First-principles data

## Nb diffusion in bulk fcc Ir
DFT-r2SCAN results
remark: this method missed its lab check
ΔE_sub of Nb relative to the most stable Nb state there: 0.00 eV
ΔE(Nb_Ir–V_Ir) vs. the lowest-energy Nb configuration there: 1.54 eV

## Nb diffusion in bulk hcp Ru
RPBE results
remark: the same calculation in r2SCAN missed its lab check
ΔE_sub of Nb relative to the most stable Nb state there: 0.00 eV
ΔE(Nb_Ru–V_Ru) vs. the lowest-energy Nb configuration there: 2.54 eV